ZrBe2 (P6/mmm): calculated and measured properties

### Density
| source | value | notes |
|---|---|---|
| PBEsol | 4.54 g/cm³ | calculated |
| PBE | 4.44 g/cm³ | calculated |
| r2SCAN | 4.43 g/cm³ | calculated |
| r²SCAN+rVV10 | 4.45 g/cm³ | calculated |
| measured | 4.429 g/cm³ | X-ray density |

### Lattice constant c
| source | value | notes |
|---|---|---|
| r2SCAN | 3.252 Å | calculated |
| measured | 3.24 Å | AlB2 type, X-ray diffraction |

### Lattice constant a
| source | value | notes |
|---|---|---|
| r2SCAN | 3.813 Å | calculated |
| measured | 3.82 Å | AlB2 type, X-ray diffraction |
| measured | 3.83 Å | C32 |